DFT results

Hf-Zr-Ni compound HfZrNi4 in #216 by r2SCAN meta-GGA -> principal component of the electric field gradient at the hafnium site 0.00 ×10²¹ V/m², principal component of the electric field gradient at the zirconium site 0.00 ×10²¹ V/m², principal component of the electric field gradient at the nickel site -2.04 ×10²¹ V/m², (Vxx − Vyy)/Vzz at the Ni site 0.00, magnitude of CQ(Ni) 7.99 MHz, frequency of the uppermost Ni NQR line 3.99 MHz